[r2SCAN] ordered TaMo0.5W0.5SiC3 in Cm, monoclinic, +2.4% biaxial strain in (001), no Poisson relaxation: mean nearest-neighbor separation = 2.007 Å, shortest bond length from Mo to its first coordination sphere = 2.063 Å, maximum distance from Mo to its first-shell neighbors = 2.188 Å
[CHGNet 0.3.0 (machine-learned potential)] NiPt2Co2 in Imm2, orthorhombic, -2.25% (001) biaxial strain: cell volume per atom = 12.8 Å³/atom